DFT results

Hf2 S5 Se3 Ta2 in No. 156, neutral sulfur-on-selenium antisite defect (S<sub>Se</sub>) (site 2 of 3), relative to the pure elements, supercell of 36 atoms | rVV10 | formation energy: -0.7 eV
Cs1 Rb2 S2 Se2 Ta1 in No. 42 | r2SCAN | formation energy: -1.4 eV per atom
Cu1 In1 Mg4 in No. 15 | MACE-MPA-0 (machine-learned potential) | bulk modulus: 39 GPa
AgCu6In in P-6m2, neutral C interstitial, 24-atom cell, from the pure elements | SevenNet-l3i5 (machine-learned potential) | formation energy: 3.2 eV
MoNi2 in I4/mmm, (001) surface, 21.5 Å film | LDA | calculated band gap: 0.0 eV
Ta1 Te5 in No. 63 | PET-OMat-S (machine-learned potential) (remark: doubtful: it includes the strain energy of another functional's geometry) | formation energy: -0.2 eV per atom
Ir1 Nb1 in No. 51, hafnium incorporated on the niobium sublattice (Hf<sub>Nb</sub>) (site 1 of 2), 1/12 substitution | r2SCAN | lattice constant a: 13.75 Å | lattice constant b: 2.877 Å | lattice constant c: 4.846 Å | mean distance from the doped site to its 12 nearest neighbours: 2.853 Å | change in volume per atom: 0.736 %
Al3 Ni1 Rh2 in No. 123, neutral missing aluminum atom (v<sub>Al</sub>) (14-fold site), relative to the pure elements, supercell of 24 atoms | r2SCAN | formation energy: 2.6 eV
I2 O2 Sr2 Zn1 in No. 139 | r²SCAN+D4 | calculated band gap: 2.0 eV
L12 Ni3Sn in Pm-3m, Cr substituting for Sn, 1 in 8 | HISS (remark: doubtful) | spin polarisation near the Fermi level: 14.68 % | net spin moment of the cell: 3.091 μB
Pd1 Rh2 Ti3(110) surface in No. 123, 6.1 Å thick film | PBEsol | surface energy: 2.1 J/m²
Ge1 La1 N1 Ru2 in No. 63, neutral missing germanium atom (v<sub>Ge</sub>), 30-atom supercell | r2SCAN | mean outward shift of the defect site's first shell of neighbours: -0.121 Å | largest shift of a host atom: 0.318 Å
Cu9 Hf2 Sc1 in No. 12, palladium incorporated on the copper sublattice (Pd<sub>Cu</sub>) (site 3 of 3), 1/27 substitution | r2SCAN | lattice constant a: 8.560 Å | lattice constant b: 4.894 Å | lattice constant c: 8.601 Å | mean distance from the doped site to its 7 nearest neighbours: 2.545 Å | change in volume per atom: 0.745 %
CaIrO3-type NaCoF<sub>3</sub>(110) surface, 8.5 Å thick film | r²SCAN+rVV10 | ionization energy: 5.3 eV
Cd2Hg2ZnS5 in F222, Ga substituting for Hg, 1 in 6 | LDA (remark: doubtful: it includes the strain energy of another functional's geometry) | substitution energy: -0.4 eV
O2 Se1 in No. 26, bismuth incorporated on the selenium sublattice (Bi<sub>Se</sub>) (site 2 of 2), 1/8 substitution | rVV10 | net spin moment of the cell: 1 μB | largest spin moment on one atom: 0.585 μB